Calculated properties

| Crystal | Space group | Case | Functional | Remark | Result |
|---|---|---|---|---|---|
| Cs$_2$CuAlCl$_6$ | Fm$\bar{3}$m, no. 225 | constrained to the Cs$_2$CuAlBr$_6$ lattice | LDA | - | calculated minimum direct band gap 0.584 eV |
| Fe$_4$Co$_3$Ni | Cmmm, no. 65 | -1.5% biaxial strain parallel to (001), zero out-of-plane strain | PBEsol | doubtful | first-shell Fe bond distance (max.) 2.920 Å |
| MnFeNi$_6$ | P4/mmm, no. 123 | +1.5% biaxial strain parallel to (100) | PBE | - | total magnetic moment per atom 1.26 μB/atom |
| Hf$_4$CN$_3$ | C2/m, no. 12 | 38% unlike-species pairs, C2/m ordering | PBEsol | - | cell volume per atom 11.6 Å3/atom |
| ScInGa$_2$O$_6$ | R3, no. 146 | +2.4% biaxial strain parallel to (0001) | PBE | - | ε$_⊥$ (normal to the (0001) plane) -1.982 % |
| LaCo$_3$B$_4$O$_{12}$ | R32, no. 155 | +3% biaxial strain parallel to (0001) | SevenNet-l3i5 (machine-learned potential) | - | cell volume per atom 10.6 Å3/atom |
| ordered Sc$_{0.75}$Ga$_{0.25}$N | P4/mmm, no. 123 | +2.4% shear, axes [100] and [001] | r2SCAN | - | ⟨d$_{NN}$⟩ 2.167 Å; shortest Ga nearest-neighbour distance 2.151 Å; first-shell Ga bond distance (max.) 2.228 Å |
| ordered GeS$_{0.5}$Se$_{0.5}$ | - | 2D slab, uniaxial ΔL/L$_0$ = +2% along the in-plane direction orthogonal to a shortest lattice vector | PBE | - | ionization energy 5.02 eV |